At the GGA-PBEsol level, Sr2TiSnO6 [Pmm2, #25] shows an average volume per atom of 12.6 A^3/atom.
At the PBE+U level, HgCoAs2O7 [C2/c, #15] shows an a of 14.99 angstrom, a b-axis lattice constant of 5.037 angstrom, a c-axis length of 9.304 angstrom and an angle β between the conventional lattice vectors a and c of 101.2 °.
At the GGA-PBE level, a 2D sheet of Bi2BrICl4 (+1.5% biaxial strain in its plane) (remark: doubtful) shows a VBM depth below vacuum of 7.29 eV.
According to MACE-MPA-0 (machine-learned potential), Ni3Al4 [Cm, #8] has a frequency of the lowest Γ-point optical mode (negative values denote imaginary frequencies) of 104.5 cm⁻¹.
At the GGA-PBEsol level, Ba2TiVO6 [P4/mmm, #123] (+3% uniaxial strain along [001]) shows an average volume per atom of 12.4 A^3/atom.
According to optB88-vdW, A15 Ta3Ge has a density of states within about 0.2 eV of the Fermi energy of 1.138 states/eV per atom.
At the r²SCAN level, HfTa2NbC4 [Pmm2, #25] shows an average volume per atom of 11.5 A^3/atom.
At the PET-MAD-S 1.6 (machine-learned potential) level, InGaAl2Sb4 [P3m1] (-3% biaxial strain in the (0001) plane, other dimensions held) shows a ΔE vs. the undeformed cell of 21.79 meV atom⁻¹ and a ⟨σ_∥⟩ (tension positive) of -4.019 GPa.
According to GGA-PBEsol, Sr2MgWO6 [I4/m] (+2% biaxial strain in the (001) plane) has an average volume per atom of 12.6 A^3/atom.
At the rev-vdW-DF2 level, LuZn3PAs2 [P-6m2, #187] (-0.5% uniaxial strain along [0001]) shows a conduction-band effective mass of 0.07 m0.
At the GGA-PBEsol level, HfZrN2 [P4/mmm, #123] shows a bulk modulus K of 281 GPa.
According to PET-OMat-S (machine-learned potential), CuCrSe2 [R-3m] has a ΔH_f of -0.24 eV per atom.
According to rVV10, SnGeO2 [P4mm, #99] has a conduction-band effective mass of 0.30 m0.
At the GGA-PBE level, Hf8C5 [R-3m, #166] (on the lattice of Ti8C5) shows a density of states within about 0.4 eV of the Fermi energy of 0.366 states/eV per atom.
At the GGA-PBEsol level, ZnSiN2 [R-3m, #166] shows a conduction-band effective mass of 0.43 m0.
At the r²SCAN level, a 2D sheet of HfSe3 (remark: without LO-TO splitting) shows an ω_max(Γ) of 304 cm⁻¹.